AlPdTi (space group P63/mmc, hexagonal)
functional: SG4
volume: 15.0 Å³/atom

Al2In3P2Sb3 (space group R3m, rhombohedral)
functional: rMS-RPBEl
volume: 29.6 Å³/atom